Calculated properties

| compound | system | method | remark | result |
|---|---|---|---|---|
| amorphous In-Ga mixed oxide with a molar In-to-Ga ratio of 1:2 | In atom (with a share of the trapped electrons; neighbours O at 2.10, 2.14, 2.39 and 2.49 Å; nearest metal Ga at 2.75 Å; 1.9 Å from the defect) at an O vacancy (charge 0; the missing O was bonded to 2 In and 1 Ga; nearest metals Ga at 1.6 Å, In at 1.9 Å, In at 2.4 Å, Ga at 3.0 Å and Ga at 3.4 Å) | r2SCAN meta-GGA | such values missed their lab check, which had only other elements; a learned potential made the glass | quadrupole coupling constant C_Q of ¹¹⁵In -363 MHz; asymmetry parameter η of the electric field gradient tensor 0.71 |
| gas-phase dissociative electron attachment e⁻ + c-C4F8 → c-C4F7⁻ + F | parent molecule: octafluorocyclobutane | PBE0-D3(BJ)//ωB97X-D3(BJ) | not checked against measurements | 0 K thermochemical limit for the reaction 1.70 eV |
| the gas-phase dissociative electron attachment e⁻ + GeH2Br → GeHBr⁻ + H | - | r²SCAN-D4//ωB97X-D3(BJ) | not checked against measurements | 0 K thermochemical limit for the reaction 0.52 eV |
| AsO2(HO2)2(OH)²⁻ (aq) | trigonal bipyramidal, singlet, ligand bound by 2 O, protonated at O ×2; ligand, in any protonation state: peroxide | ωB97M-V/SMD//B3LYP-D4 with no outer waters | - | lowest Wiberg bond order from As to the ligand's O 0.46; highest Wiberg bond order from As to the ligand's O 0.48; Wiberg bond index (WBI) of the As–oxo bond 1.00; bond order between arsenic and coordinated OH⁻ from Wiberg analysis 0.66 |
| gas-phase ion-pair formation e⁻ + TiCp(NMe2)3 → Ti(NMe2)3⁺ + Cp⁻ + e⁻ | - | B2GP-PLYP-D3(BJ)//ωB97X-D3(BJ) | not checked against measurements | 0 K thermochemical limit for the reaction 7.22 eV |
| aqueous conversion of [Cu(C2O4)(H2O)4] (octahedral, doublet, ligand bound by 2 carboxyl O) to [Cu(C2O4)(H2O)2] (square planar, doublet, ligand bound by 2 carboxyl O) | balanced by liquid water; ligand, in any protonation state: oxalate | LC-ωPBE-D3(BJ)/SMD//B3LYP-D4 with no outer waters | not checked against measurements | ΔG° at 25 °C -5.3 kJ mol⁻¹ |
| aqueous conversion of [VO(C2HO4)(OH)(H2O)2]⁺ (distorted octahedral, singlet, ligand bound by 2 carboxyl O, protonated at carboxyl O) to [VO2(C2H2O4)(H2O)3]⁺ (octahedral, singlet, ligand bound by 1 carboxyl O, protonated at carboxyl O ×2) | balanced by liquid water; ligand, in any protonation state: oxalate | ωB97M-V/SMD//B3LYP-D4 with no outer waters | not checked against measurements | ΔG° at 25 °C 5.5 kJ mol⁻¹ |
| low-cristobalite SiO2(101) carrying 4.9 surface-bound NH2 species per nm² | reaction N-H* + RuO4 → N-RuO3(OH)*, A = 1.63 nm² per cell | optB88-vdW//r²SCAN+rVV10 | r2SCAN+rVV10 missed its lab check on barriers; the slab has a lower form; the surface is metastable, as it has a lower form | E_a from the adsorbed state 1.37 eV; apparent activation energy relative to the separated reactants 0.87 eV |
| InGaZnO4 in the amorphous state | Ga atom (bonded to 4 O; to 5 O without the defect; 2.49 Å from the defect) at an O vacancy holding two H (charge +2; as one H on metal and a hydroxyl; the missing O was bonded to 2 Ga and 1 Zn; nearest metals Ga at 2.0 Å, Zn at 2.1 Å, Ga at 2.5 Å, Ga at 3.1 Å and In at 3.4 Å) | LAK on r²SCAN geometries | such values missed their lab check; a learned potential made the glass | quadrupole interaction constant C_Q of the ⁷¹Ga nucleus 15.4 MHz |
| Si(111), with one F on each top Si atom | etch step (*Si)2SiF2 + H2O(g) → (*Si)SiF2(OH) + *SiH (H2O breaking the Si-Si back bond; once the site has reacted with 1 F2), 1.15 nm² cell | r²SCAN+rVV10 | not checked against measurements; an adsorbed atom starts beneath the surface; other bonds change too | energy change on forming the product from the separated reactants -0.95 eV |
| a-InGaZnO (In:Ga:Zn = 3:1:2) | Zn atom (bonded to 5 O; 3.45 Å from the defect) at interstitial H (charge -1; as H on metal; nearest metals In at 1.8 Å, Ga at 2.2 Å, Zn at 2.3 Å, In at 3.1 Å and In at 3.3 Å) | r2SCAN meta-GGA | not checked against measurements; a learned potential made the glass; usually not the lowest form at this charge; without the cell's charged background, about 0.2 eV higher per unit of positive charge; with the core hole its sign may differ | ΔE_B(Zn 1s, initial state) with respect to the pristine-film Zn average -0.47 eV; initial-state Zn 1s core-level binding energy shift relative to the same atom in the defect-free structure -0.09 eV |
| amorphous In-Zn mixed oxide with a molar In-to-Zn ratio of 1:3 | H atom (neighbours Zn at 1.64 Å (which has 3 O), In at 1.84 Å (5 O); nearest O at 2.56 and 2.62 Å; H at 2.17 Å) at an O vacancy holding two H (charge 0; as two H on metals; the missing O was bonded to 2 In and 2 Zn; nearest metals Zn at 1.9 Å, Zn at 2.3 Å, In at 2.4 Å, In at 2.6 Å and Zn at 2.7 Å) | r2SCAN meta-GGA | such values missed their lab check, which had only other elements; a learned potential made the glass; includes a lasting rearrangement of the glass | ²H QCC (C_Q) 0.076 MHz; asymmetry parameter η of the electric field gradient tensor 0.23 |